Calculated properties

- Cd2Be5S7 (space group R3m): PET-OMat-S (machine-learned potential) elastic stiffness coefficient c44 33.91 GPa, ν (Hill average) 0.271, polycrystalline longitudinal sound velocity 6.151 km s⁻¹, transverse elastic wave velocity in the polycrystal 3.446 km s⁻¹, Debye temperature (elastic) 440.8 K
- rhombohedral Al₄CdP₄Te (space group R3m, No. 160): PET-OMat-S (machine-learned potential) elastic stiffness coefficient c44 23.86 GPa, ν (Hill average) 0.295, polycrystalline longitudinal sound velocity 5.758 km s⁻¹, transverse elastic wave velocity in the polycrystal 3.107 km s⁻¹, Debye temperature (elastic) 362.2 K
- tetragonal Mo₅W₄Nb (space group P4/mmm, No. 123): GGA-PBEsol elastic stiffness coefficient c44 123.4 GPa, ν (Hill average) 0.292, polycrystalline longitudinal sound velocity 5.848 km s⁻¹, transverse elastic wave velocity in the polycrystal 3.169 km s⁻¹, Debye temperature (elastic) 420.9 K
- tetragonal AlAgYLa (space group P4mm, No. 99): PET-OMat-S (machine-learned potential) elastic stiffness coefficient c44 32.82 GPa, ν (Hill average) 0.321, polycrystalline longitudinal sound velocity 3.754 km s⁻¹, transverse elastic wave velocity in the polycrystal 1.926 km s⁻¹, Debye temperature (elastic) 217.5 K
- tetragonal Ni₃CoNb₄Ge₄ (space group I4̄2m, No. 121): PET-OMat-S (machine-learned potential) elastic stiffness coefficient c44 82.29 GPa, ν (Hill average) 0.299, polycrystalline longitudinal sound velocity 5.910 km s⁻¹, transverse elastic wave velocity in the polycrystal 3.166 km s⁻¹, Debye temperature (elastic) 431.5 K
- tetragonal Ga₂CaS₄ (space group I422, No. 97): MACE-MPA-0 (machine-learned potential) elastic stiffness coefficient c44 24.29 GPa, ν (Hill average) 0.283
- Pd3Cu2 (space group R-3m): MACE-MPA-0 (machine-learned potential) elastic stiffness coefficient c44 48.31 GPa, ν (Hill average) 0.336, polycrystalline longitudinal sound velocity 4.523 km s⁻¹, transverse elastic wave velocity in the polycrystal 2.246 km s⁻¹, Debye temperature (elastic) 309.6 K
- trigonal GaVMoC (space group P3̄m1, No. 164): PET-OMat-S (machine-learned potential) elastic stiffness coefficient c44 130.9 GPa, ν (Hill average) 0.242, polycrystalline longitudinal sound velocity 6.411 km s⁻¹, transverse elastic wave velocity in the polycrystal 3.742 km s⁻¹, Debye temperature (elastic) 529.1 K
- hexagonal CuFeSr₂P₂ (space group P6̄m2, No. 187): PET-OMat-S (machine-learned potential) (remark: not the ground state) elastic stiffness coefficient c44 34.60 GPa, ν (Hill average) 0.266, polycrystalline longitudinal sound velocity 4.971 km s⁻¹, transverse elastic wave velocity in the polycrystal 2.807 km s⁻¹, Debye temperature (elastic) 337.0 K
- tetragonal AgMn₂Ta₃ (space group P4/mmm, No. 123): PET-OMat-S (machine-learned potential) elastic stiffness coefficient c44 71.33 GPa, ν (Hill average) 0.334, polycrystalline longitudinal sound velocity 4.515 km s⁻¹, transverse elastic wave velocity in the polycrystal 2.254 km s⁻¹, Debye temperature (elastic) 301.2 K
- rhombohedral ordered Ga₀.₅In₀.₅S (space group R3̄m, No. 166): GGA-PBEsol elastic stiffness coefficient c44 16.76 GPa, ν (Hill average) 0.350, polycrystalline longitudinal sound velocity 4.114 km s⁻¹, transverse elastic wave velocity in the polycrystal 1.976 km s⁻¹, Debye temperature (elastic) 242.7 K
- trigonal LiRbGeF₆ (space group P312, No. 149): PET-MAD-S 1.6 (machine-learned potential) elastic stiffness coefficient c44 16.07 GPa, ν (Hill average) 0.291, polycrystalline longitudinal sound velocity 3.921 km s⁻¹, transverse elastic wave velocity in the polycrystal 2.128 km s⁻¹, Debye temperature (elastic) 284.3 K
- tetragonal CuPd₂Hf (space group P4/mmm, No. 123): PET-MAD-S 1.6 (machine-learned potential) elastic stiffness coefficient c44 66.53 GPa, ν (Hill average) 0.314, polycrystalline longitudinal sound velocity 4.459 km s⁻¹, transverse elastic wave velocity in the polycrystal 2.321 km s⁻¹, Debye temperature (elastic) 312.4 K
- GeSn11 (space group P31m): GFN1-xTB (tight binding) elastic stiffness coefficient c44 17.16 GPa, ν (Hill average) 0.350, Vickers hardness predicted by an empirical model 2.992 GPa, polycrystalline longitudinal sound velocity 3.873 km s⁻¹, transverse elastic wave velocity in the polycrystal 1.858 km s⁻¹, Debye temperature (elastic) 193.5 K
- L12 TiPd3 (space group Pm-3m): BLYP elastic stiffness coefficient c44 85.54 GPa, ν (Hill average) 0.300, polycrystalline longitudinal sound velocity 5.098 km s⁻¹, transverse elastic wave velocity in the polycrystal 2.722 km s⁻¹, Debye temperature (elastic) 360.0 K
- cubic Co₅Ti (space group F4̄3m, No. 216): r²SCAN (remark: doubtful) elastic stiffness coefficient c44 95.17 GPa, maximum local spin moment 1.884 Bohr magnetons, ν (Hill average) 0.305, polycrystalline longitudinal sound velocity 5.942 km s⁻¹, transverse elastic wave velocity in the polycrystal 3.144 km s⁻¹, Debye temperature (elastic) 459.6 K
- rhombohedral In₄Au₂Pd (space group R3̄m, No. 166): SevenNet-l3i5 (machine-learned potential) elastic stiffness coefficient c44 14.30 GPa, ν (Hill average) 0.423, polycrystalline longitudinal sound velocity 2.914 km s⁻¹, transverse elastic wave velocity in the polycrystal 1.063 km s⁻¹, Debye temperature (elastic) 125.8 K
- tetragonal Ga₃Cu₂Fe (space group P4/mmm, No. 123): PET-OMat-S (machine-learned potential) elastic stiffness coefficient c44 53.57 GPa, ν (Hill average) 0.364, polycrystalline longitudinal sound velocity 4.482 km s⁻¹, transverse elastic wave velocity in the polycrystal 2.072 km s⁻¹, Debye temperature (elastic) 294.4 K
- trigonal WNb₃Si₂C₆ (space group P3m1, No. 156): MACE-MPA-0 (machine-learned potential) elastic stiffness coefficient c44 23.80 GPa, ν (Hill average) 0.386, polycrystalline longitudinal sound velocity 5.932 km s⁻¹, transverse elastic wave velocity in the polycrystal 2.556 km s⁻¹, Debye temperature (elastic) 368.1 K
- Sc3WHf3N8 (space group R-3m): MACE-MPA-0 (machine-learned potential) elastic stiffness coefficient c44 137.0 GPa, ν (Hill average) 0.227, polycrystalline longitudinal sound velocity 6.656 km s⁻¹, transverse elastic wave velocity in the polycrystal 3.954 km s⁻¹, Debye temperature (elastic) 571.3 K
- tetragonal ordered Cs₁.₅Rb₀.₅Se (space group P4̄m2, No. 115): SevenNet-l3i5 (machine-learned potential) elastic stiffness coefficient c44 3.42 GPa, ν (Hill average) 0.325, polycrystalline longitudinal sound velocity 2.286 km s⁻¹, transverse elastic wave velocity in the polycrystal 1.164 km s⁻¹, Debye temperature (elastic) 105.5 K
- tetragonal Cu₈Au (space group I4/mmm, No. 139): SevenNet-l3i5 (machine-learned potential) elastic stiffness coefficient c44 58.69 GPa, ν (Hill average) 0.391, polycrystalline longitudinal sound velocity 4.389 km s⁻¹, transverse elastic wave velocity in the polycrystal 1.855 km s⁻¹, Debye temperature (elastic) 268.6 K
- tetragonal Cu₂Ag₂Ni₃ (space group I4mm, No. 107): SevenNet-l3i5 (machine-learned potential) elastic stiffness coefficient c44 65.58 GPa, ν (Hill average) 0.349, polycrystalline longitudinal sound velocity 4.631 km s⁻¹, transverse elastic wave velocity in the polycrystal 2.229 km s⁻¹, Debye temperature (elastic) 315.1 K
- hexagonal ordered Sr₁.₅Ca₁.₅As₂Bi (space group P6̄2m, No. 189): PET-OMAD-S+D3(BJ) (machine-learned potential) elastic stiffness coefficient c44 30.14 GPa, ν (Hill average) 0.273, polycrystalline longitudinal sound velocity 3.772 km s⁻¹, transverse elastic wave velocity in the polycrystal 2.107 km s⁻¹, Debye temperature (elastic) 227.2 K
- Co3Ga2Al2 (space group R-3m): PET-OMat-S (machine-learned potential) elastic stiffness coefficient c44 61.74 GPa, ν (Hill average) 0.276, polycrystalline longitudinal sound velocity 5.995 km s⁻¹, transverse elastic wave velocity in the polycrystal 3.333 km s⁻¹, Debye temperature (elastic) 468.9 K
- hexagonal In₃PdRh₂Y₃ (space group P6̄2m, No. 189): PET-OMAD-S (machine-learned potential) elastic stiffness coefficient c44 46.80 GPa, ν (Hill average) 0.361, polycrystalline longitudinal sound velocity 4.107 km s⁻¹, transverse elastic wave velocity in the polycrystal 1.913 km s⁻¹, Debye temperature (elastic) 233.6 K
- TiNb3CN3 (space group P3m1): PET-OMAD-S (machine-learned potential) elastic stiffness coefficient c44 166.1 GPa, ν (Hill average) 0.307, polycrystalline longitudinal sound velocity 7.703 km s⁻¹, transverse elastic wave velocity in the polycrystal 4.068 km s⁻¹, Debye temperature (elastic) 618.2 K
- GaAl4N2As3 (space group I-4m2), on the lattice of InAl4N2As3: GGA-PBEsol elastic stiffness coefficient c44 63.60 GPa, ν (Hill average) 0.263, polycrystalline longitudinal sound velocity 5.997 km s⁻¹, transverse elastic wave velocity in the polycrystal 3.403 km s⁻¹, Debye temperature (elastic) 433.2 K
- rhombohedral GaCrCo₂O₆ (space group R3, No. 146): PET-OMat-S (machine-learned potential) elastic stiffness coefficient c44 133.1 GPa, ν (Hill average) 0.258, polycrystalline longitudinal sound velocity 7.689 km s⁻¹, transverse elastic wave velocity in the polycrystal 4.394 km s⁻¹, Debye temperature (elastic) 689.2 K
- Ta4Hf5 (space group P-3m1): SevenNet-0 (machine-learned potential) elastic stiffness coefficient c44 11.53 GPa, ν (Hill average) 0.458, polycrystalline longitudinal sound velocity 3.183 km s⁻¹, transverse elastic wave velocity in the polycrystal 0.886 km s⁻¹, Debye temperature (elastic) 110.5 K
- tetragonal Cu₂GdO₄ (space group I4₁/a, No. 88): MACE-MPA-0 (machine-learned potential) elastic stiffness coefficient c44 53.71 GPa, ν (Hill average) 0.343, polycrystalline longitudinal sound velocity 5.507 km s⁻¹, transverse elastic wave velocity in the polycrystal 2.693 km s⁻¹, Debye temperature (elastic) 399.3 K
- tetragonal Ag₃ZnCu₂Gd₆ (space group I4mm, No. 107): SevenNet-l3i5 (machine-learned potential) elastic stiffness coefficient c44 23.66 GPa, ν (Hill average) 0.347, polycrystalline longitudinal sound velocity 3.287 km s⁻¹, transverse elastic wave velocity in the polycrystal 1.592 km s⁻¹, Debye temperature (elastic) 185.6 K